compound	system	theory	remark	NQCC C_Q for ¹⁷O [MHz]
a-InGaZnO4 (low density, 4.75 g/cc)	O atom (bonded to 2 In, 1 Ga and 1 Zn; 2.93 Å from the defect) at an O vacancy holding one H (charge -1; as H on metal; the missing O was bonded to 2 In and 1 Zn; nearest metals In at 1.4 Å, In at 2.4 Å, Zn at 2.6 Å, Ga at 3.1 Å and In at 3.7 Å)	HSE06 on r2SCAN geometries	such values missed their lab check; a learned potential made the glass; metals trap two of the electrons, and in HSE06 such forms are almost never as stable as charge +1	3.44